According to HISS, an O vacancy with added H and F near the a-SiO2/a-InGaZnO4 interface (model 2) (2.3 angstroms inside the InGaZnO4 (amorphous) from interface 1) (remark: one site in one model; the defect moves or rebonds away from this site; an unsure charge correction; a lower structure may be missing; not checked against measurements) has a binding energy (positive if bound) relative to a free H atom and a free F atom (charge +2 before and after) of 6.18 eV, a binding energy (positive if bound) relative to a free H atom and a free F atom (Fermi level at the VBM of amorphous InGaZnO4) of 6.18 eV, a binding energy (positive if bound) relative to a free H atom and a free F atom (Fermi level at mid-gap of amorphous InGaZnO4) of 6.18 eV and a binding energy (positive if bound) relative to a free H atom and a free F atom (Fermi level at the CBM of amorphous InGaZnO4) of 6.18 eV.
At the HISS level, an O vacancy with added H and F near the a-Al2O3/a-InGaZnO4 interface (0.6 angstroms inside the Al2O3 (amorphous) from interface 1) (remark: one site in one model; a lower structure may be missing; not checked against measurements) shows a binding energy (positive if bound) relative to a free H atom and a free F atom (charge +2 before and after) of 7.97 eV, a binding energy (positive if bound) relative to a free H atom and a free F atom (Fermi level at the VBM of amorphous InGaZnO4) of 7.97 eV, a binding energy (positive if bound) relative to a free H atom and a free F atom (Fermi level at mid-gap of amorphous InGaZnO4) of 7.97 eV and a binding energy (positive if bound) relative to a free H atom and a free F atom (Fermi level at the CBM of amorphous InGaZnO4) of 7.97 eV.